When a Ga atom (with a share of the trapped electrons; neighbours O at 1.84, 1.89 and 1.91 Å; nearest metal In at 2.70 Å; 1.37 Å from the defect) at an O vacancy with one H 3.8 Å away (charge -1; as H on metal; the missing O was bonded to 3 Ga; the metals nearest to the vacant site are Ga at 1.4 Å, In at 2.1 Å, Zn at 2.4 Å, Ga at 3.3 Å and Ga at 3.4 Å) in amorphous phase of In-Ga-Zn-O with 1:3:2 cation stoichiometry is calculated with r2SCAN ΔSCF (remark: not checked against measurements; a learned potential made the glass; metals trap two of the electrons, and in HSE06 such forms are almost never as stable as charge +1; without the cell's charged background, about 0.2 eV higher per unit of positive charge), the Ga 2p chemical shift in binding energy, referenced to the average of all Ga sites in the defect-free film is -0.62 eV.

When a Ga atom (neighbours O at 1.83, 1.86 and 1.89 Å; H at 1.62 Å; nearest metal Ga at 2.81 Å; 1.62 Å from the defect) at an O vacancy with one H 3.4 Å away (charge -1; as H on metal; the missing O was bonded to 2 In, 1 Ga and 1 Zn; the metals nearest to the vacant site are In at 1.5 Å, In at 1.8 Å, In at 2.6 Å, In at 2.8 Å and Ga at 3.4 Å) in amorphous phase of In-Ga-Zn-O with 2:3:1 cation stoichiometry is calculated with r2SCAN ΔSCF (remark: not checked against measurements; a learned potential made the glass; metals trap two of the electrons, and in HSE06 such forms are almost never as stable as charge +1; without the cell's charged background, about 0.2 eV higher per unit of positive charge), the Ga 2p chemical shift in binding energy, referenced to the average of all Ga sites in the defect-free film is -0.20 eV.

When a Ga atom (with a share of the trapped electrons; neighbours O at 1.85, 1.91 and 1.97 Å; nearest metal Zn at 2.51 Å; 4.21 Å from the defect) at interstitial H (charge -1; as a hydroxyl; nearest metals Ga at 2.4 Å, Ga at 2.6 Å, Zn at 2.6 Å, Ga at 2.7 Å and Zn at 2.9 Å) in amorphous Ga-Zn oxide (Ga:Zn = 5:1) is calculated with HSE06 ΔSCF on r2SCAN geometries (remark: not checked against measurements; a learned potential made the glass; metals trap two of the electrons; includes a lasting rearrangement of the glass; without the cell's charged background, about 0.2 eV higher per unit of positive charge), the Ga 2p chemical shift in binding energy, referenced to the average of all Ga sites in the defect-free film is -0.23 eV.

We ran HSE06 ΔSCF on r2SCAN geometries on an Ag-on-Ga substitution in gallium nitride (GaN) (charge -2, atom: Ga with 4 N at 1.86 to 1.97 Å, 3.2 Å from the defect) (remark: such values missed their lab check, which had only other elements) and found that its Ga 2p BE shift vs. pristine crystal is -0.99 eV.

We ran HSE06 ΔSCF on r2SCAN geometries on a Ga atom (neighbours O at 1.84, 1.85 and 1.93 Å; H at 1.57 Å; nearest metal In at 2.98 Å; 1.57 Å from the defect) at an O vacancy holding one H (charge +1; as H on metal; the missing O was bonded to 1 In and 2 Ga; nearest metals Ga at 1.7 Å, Ga at 2.1 Å, In at 2.5 Å, Ga at 3.0 Å and Zn at 3.6 Å) in amorphous phase of In-Ga-Zn-O with 3:2:1 cation stoichiometry (remark: not checked against measurements; a learned potential made the glass; without the cell's charged background, about 0.2 eV higher per unit of positive charge) and found that its Ga 2p chemical shift in binding energy, referenced to the average of all Ga sites in the defect-free film is -0.30 eV.

We ran HSE06 ΔSCF on r2SCAN geometries on a Ga atom (neighbours O at 1.83, 1.87, 1.89 and 2.24 Å; H at 1.72 Å; nearest metal Ga at 2.85 Å; 1.72 Å from the defect) at an O vacancy holding one H (charge -1; as H on metal; the missing O was bonded to 1 In and 3 Ga; nearest metals Ga at 1.7 Å, Ga at 1.9 Å, Ga at 2.2 Å, In at 2.5 Å and Ga at 3.4 Å) in amorphous ternary oxide containing indium and gallium in a mole ratio of 1 to 2 (remark: not checked against measurements; a learned potential made the glass; it may ionize in a larger cell; metals trap two of the electrons, and in HSE06 such forms are almost never as stable as charge +1; without the cell's charged background, about 0.2 eV higher per unit of positive charge) and found that its Ga 2p chemical shift in binding energy, referenced to the average of all Ga sites in the defect-free film is -0.11 eV.

When a Ga atom (with a share of the trapped electrons; neighbours O at 1.91, 1.94, 1.96 and 2.05 Å; nearest metal Zn at 2.59 Å; 1.55 Å from the defect) at an O vacancy (charge 0; the missing O was bonded to 2 Ga and 1 Zn; nearest metals Zn at 1.5 Å, Ga at 1.6 Å, Ga at 1.8 Å, Ga at 3.1 Å and Ga at 3.3 Å) in amorphous ternary oxide containing gallium and zinc in a mole ratio of 2 to 1 is calculated with HSE06 ΔSCF on r2SCAN geometries (remark: not checked against measurements; a learned potential made the glass), the Ga 2p chemical shift in binding energy, referenced to the average of all Ga sites in the defect-free film is -0.48 eV.

When a Ga atom (neighbours O at 1.83, 1.83, 1.86 and 1.97 Å; nearest metal Zn at 3.08 Å; 2.37 Å from the defect) at interstitial H (charge +1; as a hydroxyl; nearest metals Ga at 2.4 Å, Ga at 2.4 Å, Ga at 2.7 Å, In at 3.1 Å and Ga at 3.1 Å) in amorphous phase of In-Ga-Zn-O with 1:4:1 cation stoichiometry is calculated with HSE06 ΔSCF on r2SCAN geometries (remark: not checked against measurements; a learned potential made the glass; without the cell's charged background, about 0.2 eV higher per unit of positive charge), the Ga 2p chemical shift in binding energy, referenced to the average of all Ga sites in the defect-free film is 0.40 eV.